First-principles data

Q: What does r2SCAN+U+rVV10 give for the KMo2O2Cl7(001) surface [C2/c] (Cl termination above Cl)?
A: The perpendicular relaxation of the outermost chlorine atoms away from the slab's central plane is -0.02 angstrom.

Q: What does DFT-r2SCAN give for the tetragonal LaOF(100) surface [P4/nmm] (LaOF termination above LaOF)?
A: The perpendicular relaxation of the outermost lanthanum atoms away from the slab's central plane is -0.16 angstrom, the perpendicular relaxation of the outermost oxygen atoms away from the slab's central plane is -0.05 angstrom and the perpendicular relaxation of the outermost fluorine atoms away from the slab's central plane is -0.09 angstrom.